First-principles data

formula  space group  case  theory  remark  ΔE relative to the I4mm ordered structure (57% unlike pairs) [meV per atom]
Hf4O4TeS3  I4mm, No. 107  I4mm-type order, 43% pairs of dissimilar atoms  vdW-DF3-opt2  doubtful: it includes the strain energy of another functional's geometry  0.009